DFT results

| crystal | space group | case | functional | remark | result |
|---|---|---|---|---|---|
| Ca3Gd4O9 | R3 | Bi substituting for Ca (site 3 of 3), 1 in 6 | DFT-r2SCAN | - | net spin moment of the cell 57 μB; largest spin moment on one atom 6.765 μB |
| IrAl₂(101̄0) | P6̄2m | t_film = 6.1 Å | DFT-r2SCAN | - | mean distance to the nearest neighbour 2.499 Å; distance between the film's outermost nuclei 4.548 Å; shortest distance between two atoms 2.438 Å |
| Ni₂AgCuAl₆(112̄0) | P3m1 | t_film = 8.2 Å | MACE-MPA-0 (machine-learned potential) | - | surface energy 1.16 J/m² |
| Ta₂NbWRu₂ | Cmmm | - | r2SCAN+rVV10 | - | density of states within about 0.2 eV of the Fermi level 0.664 states/eV per atom |
| SrV₄O₁₀ | P1̄ | Pd incorporated on the vanadium sublattice (site 2 of 4), 1 of 8 replaced | r2SCAN+D3(BJ)-ATM | - | substitution energy 7.90 eV |
| WV₃SeTe₇ | R3m | neutral W-on-Te antisite (site 6 of 7), vs. pure elements, 36 atoms/cell | PET-OMat-S (machine-learned potential) | doubtful: it includes the strain energy of another functional's geometry | formation energy 3.57 eV |
| PtAu(100) | Cmmm | t_film = 9.7 Å | DFT (LDA) | doubtful | density of states within about 0.2 eV of the Fermi level 0.742 states/eV per atom |
| ZrAgAl(112̄0) | P6̄m2 | t_film = 11.2 Å | r2SCAN+rVV10+SOC | doubtful: it includes the strain energy of another functional's geometry | surface energy 1.92 J/m² |
| FeIr₄Al₃ | P4/mmm | neutral Fe-on-Al antisite (site 3 of 3), simulation box of 32 atoms | DFT-PBEsol | - | density of states within about 0.4 eV of the Fermi level 0.688 states/eV per atom; spin polarisation near the Fermi level -66.55 %; net spin moment of the cell 21.25 μB; largest spin moment on one atom 3.088 μB |
| ordered TiW₀.₅Mo₀.₅Se₄ | Imm2 | Sb incorporated on the Se sublattice (site 3 of 4), 1 of 16 replaced | PET-OMat-S (machine-learned potential) | doubtful: it includes the strain energy of another functional's geometry | substitution energy 1.87 eV |
| NbW₄Mo₅(110) | P4/mmm | t_film = 8.9 Å | DFT-PBEsol | - | work function 4.73 eV |
| fergusonite YNbO4 | C2/c | Te substituting for Nb, 1 in 8 | DFT-PBEsol | - | net spin moment of the cell 1 μB; largest spin moment on one atom 0.164 μB |
| CaGeO₃ perovskite | Pnma | Sc incorporated on the Ca sublattice, 1 of 8 replaced | SevenNet-l3i5 (machine-learned potential) | - | substitution energy -0.84 eV |
| V2CoAl | I4/mmm | neutral V-on-Al antisite, 32-atom cell | DFT-PBEsol | doubtful | net spin moment of the cell 2.375 μB |
| Y₂Se₃ | C2/m | - | GW (G₀W₀@r2SCAN) | - | calculated widest gap near the Fermi level 2.264 eV; calculated gap between filled and empty levels 2.264 eV |
| Hf2CN4 | P-3m1 | (11-20) surface, 7.0 Å film | HISS+SOC | - | calculated smallest direct gap 3.654 eV |
| HfTaS₂Te₂ | P3m1 | neutral Hf-on-Ta antisite, vs. pure elements, 24 atoms/cell | rVV10 | - | formation energy -1.63 eV |
| ordered ZrW₀.₅Mo₀.₅S₄ | Pmm2 | P incorporated on the S sublattice (next to 2 Mo and 1 Zr), 1 of 16 replaced | r2SCAN+D3(BJ) | - | density of states within about 0.4 eV of the Fermi level 0.435 states/eV per atom |
| GaAl₂B₂N₅ | Imm2 | - | LAK | doubtful: it includes the strain energy of another functional's geometry | formation energy -1.02 eV per atom |
| LaSm₃N₄ | Pm3̄m | - | r2SCAN+SOC | - | magnetic moment 1.87 μB per atom |
| Y₂Cr₂C₃(010) | C2/m | t_film = 5.0 Å | rMS-RPBEl | - | density of states within about 0.2 eV of the Fermi level 0.421 states/eV per atom |
| Cu₃Si | Pmmn | neutral Cu-on-Si antisite, simulation box of 32 atoms | r2SCAN+D3(BJ) | - | density of states within about 0.4 eV of the Fermi level 0.271 states/eV per atom |
| Pd₂CuIn(112̄0) | P3m1 | t_film = 5.8 Å | DFT-r2SCAN | - | surface energy 0.96 J/m² |
| TaW3 | - | (010) film, about 9 Å thick ({110} on the underlying cubic axes), with Ti for the outermost Ta | DFT-r2SCAN | - | work function 4.74 eV |